Simulation summary

formula & system & functional & remark & result \\
\hline
(100) silicon with a 2×1 dimer reconstruction and every dimer atom singly F-terminated & etch step (*Si)2SnF2 + HF(g) → (*Si)SnF3 + *SiH (HF breaking the Sn-Si back bond; once the site has reacted with 1 F2; Sn in place of the reacting Si atom), simulation cell of 1.18 nm² & r2SCAN+rVV10 & - & outward dipole moment of the cell at the TS relative to the unreacted surface -0.10 e Å; Hirshfeld charge of the reacting Si in the TS -0.03 e; Hirshfeld charge of the reacting Sn in the TS 0.56 e; Hirshfeld charge of the reacting F in the TS -0.15 e; Hirshfeld charge of the reacting H in the TS 0.02 e; change in outward dipole moment per cell from the initial surface to the adsorbed products -0.06 e Å \\
a-SiO2 slab carrying 1.4 free OH per nm² of surface & etch step (*O)2SiF2 + Cl2(g) → (*O)SiClF2 + *OCl (Cl2 breaking the Si-O back bond; once the site has reacted with 1 HF), Si site with initial bond lengths Si-F 1.58, 1.58 Å and Si-O 1.59, 1.60 Å, breaking the 1.59 Å bond, 1.45 nm² cell & r2SCAN+rVV10 & one patch of a glass that a learned potential made; one site of one small amorphous model; the surface is metastable, as it has a lower form & change in outward dipole moment per cell from the initial surface to the adsorbed products -0.01 e Å \\